DFT results

We ran PBEsol on GeSi3C3Sn (P3m1) and found that its D(E) averaged from about 0.4 eV below to about 0.4 eV above E_F is 0.148 states/eV per atom. We ran PBEsol on a neutral Ti-on-Ge antisite in Ti2SiGe (C2/m) (under +2.4% of biaxial strain in the (001) plane (on the ordered crystal's own axes), 36-atom cell) and found that its D(E) averaged from about 0.4 eV below to about 0.4 eV above E_F is 0.727 states/eV per atom.